Computed values

Q: What does GGA-PBEsol give for the point defect Mn<sub>Ti</sub> (site 2 of 3) in Ti<sub>3</sub>Hf<sub>4</sub>C<sub>3</sub>N<sub>4</sub> in R3m (11.1% Mn-doped)?
A: The density of states within about 0.4 eV of the Fermi level is 0.314 states/eV per atom, the spin polarisation near the Fermi level is 7.93 %, the net spin moment of the cell is 4.07 μB and the largest spin moment on one atom is 3.539 μB.

Q: What does SevenNet-l3i5 (machine-learned potential) give for the neutral point defect V<sub>Br</sub> (site 2 of 2) in PdTl<sub>2</sub>ClBr<sub>3</sub> in Amm2 (28-atom supercell, referenced to the pure elements)?
A: The defect formation energy is 1.4 eV.

Task: estimate the EAM (force field) result for Cu<sub>2</sub>AgAu<sub>3</sub> in P4/mmm (remark: without LO-TO splitting).
Answer: top optical phonon 193 cm-1

Task: estimate the r²SCAN+D3(BJ) result for the (010) surface of InGaAs2 in Pmc21 (21.6 Å film).
Answer: ionization energy 4.9 eV

In the lab, bulk SnCu5 (phase not stated) shows a band gap of 0 eV (metallic, no gap).
Task: estimate the r²SCAN result for the (100) surface of SnCu<sub>5</sub> in Cmmm (3.8 Å slab).
Answer: computed band gap 0.0 eV

Q: What does r²SCAN give for the point defect Ge<sub>As</sub> in Bi<sub>2</sub>AuAs in R3m (1-in-7 replacement)?
A: The density of states within about 0.4 eV of the Fermi level is 0.427 states/eV per atom.

Q: What does GGA-PBEsol give for the (100) surface of HfNb4N5 in I4/m (10.5 Å film)?
A: The density of states within about 0.2 eV of the Fermi level is 0.389 states/eV per atom.

Q: What does GGA-PBEsol give for the (10-10) surface of AlZn<sub>2</sub>Y<sub>3</sub>Mg<sub>3</sub> in P-62m (13.1 Å slab)?
A: The surface energy is 1.3 J/m2.